Calculated properties

TiZrSnC [P-6m2, No. 187]
functional: r2SCAN meta-GGA
volume: 16.5 Å³ per atom

AgP$_3$O$_6$ [P2/m, No. 10]
functional: r2SCAN meta-GGA
highest zone-centre vibration of the computed cell: 878.1 cm⁻¹

Mg2CdHg4Te7 [R3m]
functional: r2SCAN meta-GGA
remark: doubtful: the gap is so narrow that the bands may be inverted
mean electron mass: 0.03 electron masses

Zr3TiTa4Si4 [Amm2]
functional: optB86b-vdW
remark: doubtful: it includes the strain energy of another functional's geometry
energy of mixing from ZrTaSi and TiTaSi in the I4/mmm structure: 12.98 meV/atom

SrCaZn2Te2O10 [C2]
functional: EV93
hole mass (harmonic mean over directions): 2.005 m_e

WAlO4 [C2/m], +1.5% shear strain between [100] and [010]
functional: DFT (PBEsol)
remark: without LO-TO splitting
top optical phonon: 874 cm⁻¹

Fe2PbO4 [Fd-3m]
functional: DFT (PBEsol)
remark: not the ground state
energy of formation: -1.05 eV per atom

CaPd$_2$P$_2$ [P4/mmm, No. 123]
functional: DFT (PBEsol)
elastic constant C33: 233.4 GPa
elastic constant C44: 32.37 GPa
Drude plasma energy (mean over directions): 4.688 eV
Drude plasma energy (in the basal plane): 4.513 eV
Drude plasma energy (along c): 5.021 eV
resistivity times mean free path, ρλ (mean over directions): 15.51 10⁻¹⁶ Ω m²